Simulation summary

amorphous-phase In2O3, In atom (neighbours O at 2.02, 2.10, 2.14 and 2.22 Å; H at 1.82 Å; nearest metal In at 3.23 Å; 1.82 Å from the defect) at interstitial H (charge -1; as H on metal; nearest metals In at 1.8 Å, In at 1.9 Å, In at 3.2 Å, In at 3.3 Å and In at 3.4 Å) by LAK on r2SCAN geometries (remark: such values missed their lab check, which had only other elements; a learned potential made the glass; usually not the lowest form at this charge; includes a lasting rearrangement of the glass) -> quadrupole coupling C_Q of ¹¹⁵In 280 MHz, field-gradient asymmetry η 0.30
the reaction Co(EtCp)* + H* → Co* + EtCpH* on Al/Co-terminated CoAl(110), EtCpH: 1-ethylcyclopentadiene by RPBE//rev-vdW-DF2 (remark: the saddle is only one stage's, and another may be higher; DFT didn't follow the whole path) -> activation barrier from the separately adsorbed reactants 2.39 eV